Computed values

PBEsol gives the (100) AlCu2Pt surface (I-4m2, no. 119) (7.5 Å thick film) an electronic DOS in a window of about ±0.2 eV centered on the Fermi energy of 0.372 states/eV per atom.
HSE06 predicts that the (110) SnNbTiHf surface (P4mm, no. 99) (9.9 Å thick film) has an electronic DOS in a window of about ±0.2 eV centered on the Fermi energy of 0.662 states/eV per atom.